1. Pbcn Hf0.5Zr0.5O2 (010) slab in vacuum (6 cation layers), hkl relative to a 4.9 Å × 5.7 Å × 5.2 Å cell, alternating Hf and Zr cation planes, each surface covered with 1 H2O per 26 Å² cell: r²SCAN+rVV10 (remark: not checked against measurements; it may have no barrier to the lower form; sensitive to the arrangement of H; only metastable) mean cation Bader charge in cation layer 1 (counted from the face with the higher vacuum level) 2.64 e, mean cation Bader charge in cation layer 2 (counted from the face with the higher vacuum level) 2.68 e, mean cation Bader charge in cation layer 3 (counted from the face with the higher vacuum level) 2.68 e, mean cation Bader charge in cation layer 4 (counted from the face with the higher vacuum level) 2.68 e, mean cation Bader charge in cation layer 5 (counted from the face with the higher vacuum level) 2.67 e, mean cation Bader charge in cation layer 6 (counted from the face with the higher vacuum level) 2.64 e
2. free-standing rutile (P42/mnm) TiO2(110) slab with 4 cation layers, +2% in-plane biaxial strain, unpassivated: r²SCAN+rVV10 (remark: not checked against measurements) mean cation Bader charge in cation layer 1 (counted from the surface, mean of both faces) 2.31 e, mean cation Bader charge in cation layer 2 (counted from the surface, mean of both faces) 2.34 e
3. free-standing (-111) slab of monoclinic (P21/c) ZrO2 with 2 cation layers, zero adsorbate coverage: r²SCAN+rVV10 (remark: not checked against measurements) mean cation Bader charge in cation layer 1 (counted from the surface, mean of both faces) 2.64 e
4. a free-standing (111) film of 5 cation layers cut from polar orthorhombic (Pca21) HfO2, polar axis c, with 5 H2O taken up on each face per 45 Å² cell: r²SCAN+rVV10 (remark: not checked against measurements) mean cation Bader charge in cation layer 1 (counted from the polarization's positive face) 2.66 e, mean cation Bader charge in cation layer 2 (counted from the polarization's positive face) 2.66 e, mean cation Bader charge in cation layer 3 (counted from the polarization's positive face) 2.66 e, mean cation Bader charge in cation layer 4 (counted from the polarization's positive face) 2.66 e, mean cation Bader charge in cation layer 5 (counted from the polarization's positive face) 2.67 e
5. free-standing θ-Al2O3(001) slab (C2/m) with 6 cation layers, indexing cell 11.8 × 2.9 × 5.6 Å, surface cell 2×1, H2O coverage per face: 5 per 34 Å²: r²SCAN+rVV10 (remark: not checked against measurements) mean cation Bader charge in cation layer 1 (counted from the surface, mean of both faces) 2.51 e, mean cation Bader charge in cation layer 2 (counted from the surface, mean of both faces) 2.50 e, mean cation Bader charge in cation layer 3 (counted from the surface, mean of both faces) 2.50 e
6. unsupported w-GaN(10-10) film (P6_3mc, 6 cation layers), 2×1 supercell, 2 NH3 adsorbed on each surface per 33 Å² cell: r²SCAN+rVV10 (remark: not checked against measurements) mean cation Bader charge in cation layer 1 (counted from the surface, mean of both faces) 1.64 e, mean cation Bader charge in cation layer 2 (counted from the surface, mean of both faces) 1.62 e, mean cation Bader charge in cation layer 3 (counted from the surface, mean of both faces) 1.62 e